When BaPd3P (P4/nmm) is calculated with r²SCAN, the atomic volume is 19.7 Å^3/atom.
When YGaSi (P-6m2, hexagonal) is calculated with r2SCAN+rVV10, the atomic volume is 19.4 Å^3/atom.
We ran r2SCAN+rVV10 on RbSbSeS (Cc, monoclinic) and found that its magnetic moment is 0.00 Bohr magnetons per atom.
When AgSbS2 (phase not stated) is measured, the formation enthalpy is -103 kJ/mol (298 K, EMF). When AgSbS$_2$ (Fd-3m, cubic) is calculated with r2SCAN+rVV10, the formation energy from the elements is -0.21 eV atom⁻¹.